According to DFT (r2SCAN), AgTi7C8 (P4/mmm, no. 123) (dopants on mutually distant sites) has a shortest distance between the two Ag atoms of 4.377 Å.
At the DFT (r2SCAN) level, Rh8AgW3 (P-1, no. 2) (mid pair) shows a shortest distance between the two Ag atoms of 3.755 Å.
According to DFT (r2SCAN), Ni7AgB4 (Imma) (middle pair) has a shortest distance between the two Ag atoms of 3.757 Å.
At the DFT (r2SCAN) level, Ga6Zn3Au5Ag (P-62m, no. 189) (dopants close together) shows a shortest distance between the two Ag atoms of 2.703 Å.
At the DFT (r2SCAN) level, Cu4Pd11AgB2 (Pm, no. 6) (dopants on mutually distant sites) shows a shortest distance between the two Ag atoms of 5.066 Å.
At the DFT (r2SCAN) level, AgCu8Au9 (C2/m, no. 12) (mid pair) shows a shortest distance between the two Ag atoms of 3.483 Å.
According to DFT (r2SCAN), Ti7AgZn6O21 (P1, no. 1) (dopants close together) has a shortest distance between the two Ag atoms of 3.526 Å.